Computed values

At the DFT-PBE level, FeNiSi2 in P21 shows an enthalpy of formation of -0.53 eV atom⁻¹.
At the DFT (LDA) level, C2Si in P3m1 (remark: doubtful: it includes the strain energy of another functional's geometry) shows an enthalpy of formation of 0.28 eV atom⁻¹.